Calculated properties

Task: estimate the DD-PBE0 result for interstitial hydrogen in low-density amorphous InGaZnO4 (5.24 g/cm³) (model 7 (168 atoms/cell), Fermi level at EC, reservoir ½H2) (remark: a learned potential made the glass; not checked against measurements).
Answer: formation energy of the most favorable site in the +1 charge state -0.27 eV and ΔEf(q = -1) at the lowest-energy site, with q = -1 limited to the hydride -0.15 eV